According to r2SCAN, SrPt2GaSn (space group P21/m) has a real part of the dielectric constant at a wavelength of 633 nm of -9.9 and an imaginary part of the dielectric function at 633 nm of 17.
At the r2SCAN level, Ni3B (trinickel boride) (space group Cmcm) shows a real part of the dielectric constant at a wavelength of 633 nm of -8.5 and an imaginary part of the dielectric function at 633 nm of 14.
According to r2SCAN, Sc3Rh3Ga8 (space group Immm) has a real part of the dielectric constant at a wavelength of 633 nm of 3.6 and an imaginary part of the dielectric function at 633 nm of 21.
According to r2SCAN, Pt5CdAs (space group P4/mmm) has a real part of the dielectric constant at a wavelength of 633 nm of -8.2 and an imaginary part of the dielectric function at 633 nm of 34.